Q: What does LDA give for Co replacing Si at the Σ = 9 (221)[1-10] symmetrical tilt grain boundary in C1 (fluorite) CoSi2 (2.36 solute atoms per nm²) (remark: a lower, rearranged form isn't counted; the functionals differ on the solute's moment)?
A: The Co dopant magnetic moment is 0.00 μB.

Task: estimate the PBEsol result for the fcc Rh Σ9 (221)[1-10] symmetrical tilt grain boundary containing Co (substituting for Rh, 2.31 solute atoms per nm²).
Answer: Co dopant magnetic moment 1.52 μB